| formula | space group | system | theory | remark | result |
|---|---|---|---|---|---|
| nickel iodide | - | 2D form | DFT-HSE06 | not the ground state | largest spin moment on one atom 1.463 μB |
| MoHfN$_{2}$ | P-3m1 | - | r2SCAN+rVV10 | - | volume 11 Å³ per atom |
| Ir$_{2}$WTa | P4/mmm | - | MACE-MPA-0 (machine-learned potential) | - | elastic constant C44 142.0 GPa; Poisson's ratio (Hill average) 0.297; longitudinal speed of sound in a polycrystal 5.072 km/s; transverse speed of sound in a polycrystal 2.726 km/s; elastic Debye temperature 363.2 K |
| AgSbSn$_{2}$O$_{6}$ | R3 | - | TPSS | - | mean electron effective mass 0.40 electron masses |
| Zr$_{2}$CN | Pmmm | using the Nb$_{2}$CN cell parameters | DFT-PBE | - | density of states within about 0.4 eV of the Fermi level 0.197 states/eV per atom |
| In2O2ClBr | Pmm2 | +0.75% shear strain between [100] and [001] | PBE0@PBE | - | theoretical smallest direct gap 3.999 eV |
| Cr$_{2}$SeO$_{4}$F$_{2}$ | C2/c | - | PBE+U | - | formation energy -1.9 eV per atom |
| HfSi$_{5}$N$_{8}$ | I-4 | - | PET-OMat-S (machine-learned potential) | - | volume 11 Å³ per atom |
| CoAuSe4 | P21/c | - | DFT-PBE | - | density of states within about 0.4 eV of the Fermi level 0.537 states/eV per atom |
| GaFeBa$_{2}$F$_{9}$ | P2$_{1}$ | - | PBE+U | - | volume 16 Å³ per atom |
| ordered Cd$_{0.5}$Hg$_{0.5}$Se$_{0.5}$Te$_{0.5}$ | P3m1 | uniaxial strain ∥ [0001]: -0.5% | PBE+D3(BJ) | - | volume 32 Å³ per atom |
| MgRuP2 | R3m | - | DFT-PBEsol | - | formation energy -0.1 eV per atom |
| NbTi$_{2}$HfN$_{4}$ | P2/m | P = 16 GPa | DFT-PBEsol | - | density of states within about 0.2 eV of the Fermi level 0.385 states/eV per atom |
| Rh$_{3}$FeAsP$_{2}$ | Pnma | - | DFT-PBE | - | formation energy -0.5 eV per atom |
| ZnCu$_{2}$Ni | P4/mmm | uniaxial strain ∥ [001]: +3% | DFT-r2SCAN | doubtful | mean Fermi velocity 6.215 10⁵ m/s |
| MnCoFe$_{2}$ | R3m | - | BLYP | doubtful: it includes the strain energy of another functional's geometry | formation energy 0.1 eV per atom |